First-principles data

Crystal; Space group; System; Theory; Remark; Result
self-trapped holes (a peroxide at charge +2) in amorphous InGaZnO4 of low density (5.53 g/cm³); -; charge +2, as a peroxide ion, with O bonded to Zn at 1.99 Å, Zn at 2.04 Å, and O bonded to Zn at 2.07 Å, In at 2.17 Å; r²SCAN; "a learned potential made the glass; the holes would rather be in the valence band"; "O-O bond length 1.512 Å; highest harmonic wavenumber of the defect's atoms, with the host held 804 cm-1; mean Bader charge of that O -0.69 e"
wurtzite-type ZnO with cadmium substituted on 25% of the cation sites; -; stress-free, one quasi-random Zn36Cd12O48 cell, single domain; r²SCAN; the same calculation in r2SCAN+rVV10 missed its lab check; "piezoelectric constant d33 17.2 pm/V; piezoelectric constant d31 -8.2 pm/V; piezoelectric constant d15 -16.2 pm/V; piezoelectric constant d33,f of a clamped film (along c) 7.56 pm/V"
bare GaN(10-10); -; "C atom (in C2H6ClSi; bonded to 3 H and Si; one of 2 alike) of reacted SiMe3Cl (split into C2H6ClSi (on Ga and N) and CH3 (on Ga)), coverage 1.01 per nm²"; r2SCAN ΔSCF on r2SCAN+rVV10 geometries; "not checked against measurements; other products may be lower"; "core-level C 1s binding-energy shift (relative to C bonded to 3 H and Si in gaseous SiMe3Cl) -0.79 eV; initial-state part of the C 1s shift (relative to C bonded to 3 H and Si in gaseous SiMe3Cl) 0.59 eV; final-state (screening) part of the C 1s shift (relative to C bonded to 3 H and Si in gaseous SiMe3Cl) -1.38 eV"
a-SiO2 (4.1 OH/nm²); -; "reaction [C2H2N3]* + HfCp(NMe2)3 → NMe2* + [C2H2N3]Hf(C5H5)(NMe2)2 (HfCp(NMe2)3 = (cyclopentadienyl)tris(dimethylamido)hafnium) at a full inhibitor layer of 1,2,4-triazole (bound by triazole + OH* → C2H2N3* + H2O; 3.4 per nm²), less one molecule per cell,, 1.45 nm² cell, gas at 10 Pa"; transition-state theory on optB88-vdW//r2SCAN+rVV10; "not checked against measurements; a higher saddle may lie on the way; an unconfirmed saddle; one patch of a glass that a learned potential made; the slab has a lower form; with estimated vibrations"; log10 of the rate constant of the reaction from the adsorbed state in s⁻¹ (250 °C) 4.9
monoclinic HfO2; P21/c; N on O's site, charge +2, spin 1/2, on the O site with 3 Hf at a mean 2.08 Å, about C1 symmetry, nucleus: N with 1 O at 1.39 Å and 2 Hf at 2.14 to 2.24 Å, part of the defect and with the most spin; HSE; -; "principal ¹⁴N hyperfine value (smallest in size) -5.35 MHz; principal ¹⁴N hyperfine value (middle in size) -7.70 MHz; principal ¹⁴N hyperfine value (largest in size) 115 MHz; core-polarization part of the isotropic ¹⁴N hyperfine coupling -40.3 MHz"
gas-phase reaction GaMe2(CF3) → GaMe(CF3) + Me; -; -; ωB97M-V//PBE0-D3(BJ); not checked against measurements; "bond dissociation enthalpy at 298 K 322.3 kJ/mol; Gibbs energy of reaction at 298 K and 1 bar 280 kJ/mol; Gibbs energy of reaction at 500 K and 1 bar 250 kJ/mol; Gibbs energy of reaction at 700 K and 1 bar 220 kJ/mol"
polar orthorhombic (Pca21) HfO2 with Sc on 12.5% of the cation sites and compensating vacancies on 3.12% of the O sites; -; stress-free, one quasi-random Hf28Sc4O62 cell; HSE; -; "mean static permittivity (at fixed strain) 21.1; static permittivity along the long axis a (at fixed strain) 18.8; static permittivity along b (at fixed strain) 21.1; static permittivity along the polar axis c (at fixed strain) 23.4"
aqueous cleavage of the Sn-O bond of Sn(OH)3-OGa(OH)2(H2O) (a cluster model of an oxide of In, Ga, Zn or Sn, such as IGZO or ITO) by oxalic acid; -; 3 further explicit waters, etchant at 1 mol/L, a path on which the metal first binds the new group; ωB97M-V/SMD//B3LYP-D4; "this method missed its lab check; includes the metal's uptake of water; the metal may hold too few waters; forms with a further bridge, which can be much lower, were left out"; "electronic energy of the reactant complex relative to the separated reactants -112.4 kJ/mol; electronic energy of the first transition state relative to the separated reactants (Sn-O forms) -113.7 kJ/mol; electronic energy of the first intermediate relative to the separated reactants (with the bond whole and a new group other than water on the metal) -166.9 kJ/mol; electronic energy of the second transition state relative to the separated reactants (Sn-O forms) -105.9 kJ/mol; electronic energy of the second intermediate relative to the separated reactants (with the bond whole and a new group other than water on the metal) -195.6 kJ/mol; electronic energy of the third transition state relative to the separated reactants (Sn-O breaks) -141.8 kJ/mol"